{"compound": "PtPdNi2Si4", "space_group": "Pm", "system": "+1.5% uniaxial strain along [010]", "method": "DFT-PBE", "DOS near EF (about ±0.2 eV) [states/eV per atom]": 0.265, "total energy per atom referenced to zero strain [meV atom⁻¹]": 1.032, "tension-positive uniaxial stress [GPa]": 1.563}
{"compound": "NbWIr6", "space_group": "P-6m2", "system": "+2% uniaxial strain along [0001], other dimensions held", "method": "revPBE", "DOS near EF (about ±0.2 eV) [states/eV per atom]": 0.476}
{"compound": "PdAgCuBi", "space_group": "P3m1", "method": "LAK", "DOS near EF (about ±0.2 eV) [states/eV per atom]": 0.360}
{"compound": "PdPtSi2", "space_group": "P21/m", "system": "on the lattice of PdNiSi2", "method": "DFT (LDA)", "DOS near EF (about ±0.2 eV) [states/eV per atom]": 0.239}
{"compound": "NiAs-type MoN", "space_group": "P63/mmc", "method": "DFT-PBEsol", "DOS near EF (about ±0.2 eV) [states/eV per atom]": 0.476, "Fermi-surface average of vF [10⁵ m/s]": 6.852}
{"compound": "PtPdSi4", "space_group": "R-3m", "system": "+1.5% shear strain between [1-100] and [0001]", "method": "RPBE", "DOS near EF (about ±0.2 eV) [states/eV per atom]": 0.452}
{"compound": "WAl", "space_group": "Cmcm", "method": "LAK", "DOS near EF (about ±0.2 eV) [states/eV per atom]": 0.538, "Fermi-surface average of vF [10⁵ m/s]": 4.154}
{"compound": "BaHgPb", "space_group": "C2/m", "method": "DFT-PBEsol", "DOS near EF (about ±0.2 eV) [states/eV per atom]": 0.236}